DFT results

A neutral bismuth monovacancy (V_Bi) (next to 1 Ga and 3 In) in In-Ga-Bi compound InGa2Bi3 (space group No. 156) (24-atom cell, from the pure elements) was studied in SevenNet-l3i5 (machine-learned potential), where its energy of formation equals 1.15 eV.